Calculated properties

crystal, case, theory, remark, weight of Si-centered 3p orbitals in the relaxed anion's excess-electron orbital [%], weight of O-centered 2p orbitals in the relaxed anion's excess-electron orbital [%], fraction of the relaxed anion's excess-electron orbital outside the occupied free-atom shells [%], root-mean-square radius of the excess electron's orbital at the optimized anion geometry [angstrom]
gaseous Si(OMe)(OEt), name: ethoxo(methoxo)silicon, ωB97M-V//ωB97X-D3(BJ), more diffuse functions might bind the anion more; the ion is at best metastable, 79, 8, 10, 2.6